| formula | space group | theory | remark | result |
|---|---|---|---|---|
| Cs3Na3MgBr8 | R-3m | r2SCAN+rVV10 | - | E_form -1.83 eV/atom |
| Fr2RbCmF6 | Fm-3m | r2SCAN | - | Cm–F nearest-neighbor distance 2.27 angstrom; shortest Rb–F distance 2.67 angstrom; shortest Fr–F distance 3.50 angstrom |
| YMo2B6 | Immm | r2SCAN | metallic, and in good metals electrons carry most of the heat | K/μ 1.43; longitudinal acoustic velocity 8.73 km s⁻¹; transverse elastic wave velocity vt 5.26 km s⁻¹; mean acoustic wave velocity 5.81 km s⁻¹; T_Debye 795 K; amorphous limit of the lattice thermal conductivity 2.3 W/m·K |
| Ti5Si2Sb2 | Cmce | r2SCAN | metallic, and in good metals electrons carry most of the heat | K/μ 2.31; longitudinal acoustic velocity 5.82 km s⁻¹; transverse elastic wave velocity vt 3.05 km s⁻¹; mean acoustic wave velocity 3.41 km s⁻¹; T_Debye 391 K; amorphous limit of the lattice thermal conductivity 0.98 W/m·K |
| Sc2CuGa3 | P3m1 | r2SCAN | - | E_form -0.63 eV/atom |
| PdPt5Ga2 | Pbam | r2SCAN | - | Re εr at 633 nm wavelength 11; imaginary part of the dielectric constant at a wavelength of 633 nm 41 |
| AlThSbO6 | P312 | r2SCAN | - | splitting of the top two valence bands 0.13 eV |
| CdZnTe2 | Cm | r2SCAN+rVV10 | - | second-order elastic constant C44 22.4 GPa; second-order elastic constant C55 19.2 GPa; second-order elastic constant C66 13.8 GPa; second-order elastic constant C15 2.2 GPa; second-order elastic constant C25 5.3 GPa; second-order elastic constant C35 -7.7 GPa |
| MgHgSn2As4 | I-4 | r2SCAN+rVV10 | - | electron band mass 0.03 m0 |
| Pb2(PO4)I | P2_1/c | r2SCAN | - | avg. Bader vol. (Pb) 24.1 Å3; avg. Bader vol. (P) 2.8 Å3; avg. Bader vol. (O) 15.1 Å3; avg. Bader vol. (I) 50.5 Å3 |
| PrBe13 | Fm-3c | r2SCAN | - | lightness (L*) 73; CIELAB red-green coordinate a* 0.00; b* coordinate in CIELAB colour space 3; metric chroma C*ab 3 |
| MnPdIrO6 | P-31c | r2SCAN+U | - | logarithmic volume derivative of the magnetic moment 1.22; bulk modulus 101 GPa |
| NbP3O9 | Cc | r2SCAN | - | zz component of the Nb electric-field-gradient tensor in its principal axis system -13.2 ×10²¹ V/m²; EFG asymmetry (Nb) 0.16; size of the Nb NMR quadrupolar coupling CQ 102 MHz; Nb NQR frequency ν_NQR (highest line) 16.9 MHz |
| NbVGaC | P-3m1 | r2SCAN | - | shortest V–C distance 2.04 angstrom; shortest Nb–C distance 2.17 angstrom; shortest V–Ga distance 2.70 angstrom |
| BaSrCu4 | Immm | r2SCAN | - | Re εr at 633 nm wavelength -3.8; imaginary part of the dielectric constant at a wavelength of 633 nm 12 |
| Ca2CoGa6 | P-3m1 | r2SCAN | - | plasma frequency 3.44 eV; √⟨v_F²⟩ 4.58 ×10⁵ m/s; ρλ 20.5 ×10⁻¹⁶ Ω m²; smallest intraband plasma frequency 3.35 eV; largest intraband plasma frequency 3.49 eV; ρλ along the most favorable axis 19.4 ×10⁻¹⁶ Ω m² |
| Ba5Dy8Zn4O21 | I4/m | HSE06 | 4f levels left out | calculated bandgap 4.86 eV |
| PdAg2Au4 | Cmmm | r2SCAN | - | resistivity–mean free path product along the worst axis 11.9 ×10⁻¹⁶ Ω m² |
| La3IrSb | Pnma | r2SCAN+rVV10 | - | plasma frequency 1.63 eV; √⟨v_F²⟩ 1.94 ×10⁵ m/s; ρλ 37.8 ×10⁻¹⁶ Ω m²; smallest intraband plasma frequency 1.35 eV; largest intraband plasma frequency 2.07 eV; ρλ along the most favorable axis 24.1 ×10⁻¹⁶ Ω m² |
| K3Y3HfSe8 | R-3m | HSE06 | - | calculated smallest direct gap 2.35 eV; bandgap calculated with spin–orbit coupling (SOC) 2.18 eV; calculated minimum vertical band gap in the presence of SOC 2.18 eV |
| Er6MnTe2 | P-62m | r2SCAN+rVV10 | - | avg. Bader vol. (Er) 21.4 Å3; avg. Bader vol. (Mn) 30.7 Å3; avg. Bader vol. (Te) 37.4 Å3 |
| V5GaC2 | Immm | r2SCAN | - | Re εr at 633 nm wavelength 1.2; imaginary part of the dielectric constant at a wavelength of 633 nm 24 |
| Mg17AgAl11 | Cm | r2SCAN | - | average volume per atom 19.6 Å^3/atom |
| C8H10N4O5 | P-1 | r2SCAN+rVV10 shifted to the HSE06 gap | - | index of refraction at 589 nm along a principal axis tilted 42° from b 1.56; real part of the refractive index at 589 nm with the electric field 33° off the a axis 1.77; 589 nm index of refraction with vibration direction nearly normal to (001) 1.89 |